Q: What does HSEsol give for MnCo2Pb3 (Cmmm)?
A: The calculated energy band gap is 0.00 eV.

Q: What does PBEsol give for Br2CoF2K2 (C2/m, no. 12) (+2% biaxial strain in the (001) plane, other dimensions held)?
A: The largest atomic spin magnetic moment is 2.440 μB and the average in-plane stress (tensile positive) is 1.159 GPa.

Task: estimate the LDA result for B3NP2 (Imm2, no. 44) (+3% uniaxial strain along [010]).
Answer: calculated E_g^dir 0.871 eV

Q: What does AM05 give for spinel magnesium orthosilicate?
A: The low-frequency dielectric constant is 7.9.
When Mg2SiO4 (forsterite, Pnma) is measured, the static permittivity is 6.2 (at 1 MHz).